harmonic transition-state theory on RPBE//rev-vdW-DF2 gives the reaction HBr* → Br* + H* on Si-terminated HfSi(210) (axes b < c < a) (remark: the saddle is mainly another motion than the bond's breaking) a log10 of the forward rate constant in s⁻¹ (200 °C) of 12.9, a log10 of the forward rate constant in s⁻¹ (300 °C) of 12.9, a log10 of the forward rate constant in s⁻¹ (400 °C) of 12.9, a log10 of the backward rate constant in s⁻¹ (300 °C, per site at unit coverages) of 1.1 and a log10 of the reaction probability per collision from the gas (300 °C) of -0.7.
harmonic transition-state theory on r2SCAN+rVV10//rev-vdW-DF2 gives the surface reaction MoF₅* → MoF₄* + F* on silicon-terminated tetragonal MoSi₂(112) precovered with 6.5 CH₃/nm² (periodic surface cell of 1.24 square nanometres) (remark: the same calculation in rev-vdW-DF2 missed its lab check on clean surfaces' barriers; the surface itself rearranges; the layer rearranges into a higher form than its reference, and a lower one may exist; the layer has a lower arrangement that the search missed; the saddle has no imaginary mode on a rigid slab; may include a further rebuilding of the surface; may be too fast, as any rise to the separated fragments isn't counted) a log10 of the forward rate constant in s⁻¹ (200 °C) of 1.6, a log10 of the forward rate constant in s⁻¹ (300 °C) of 3.4 and a log10 of the forward rate constant in s⁻¹ (400 °C) of 4.8.